Calculated properties

According to r2SCAN, Sn3O4 (P21/c) has a calculated minimum direct energy gap of 2.39 eV. According to r2SCANh, Al₂InN₃ (#36) has a V/N of 12 A^3/atom. According to HSE06+D3, MgZnTeSe (R3m) has a calculated band gap of 2.7 eV. At the r2SCAN+rVV10 level, GaMg₄Li₃ (#166) shows a formation energy from the elements of -0.1 eV/atom.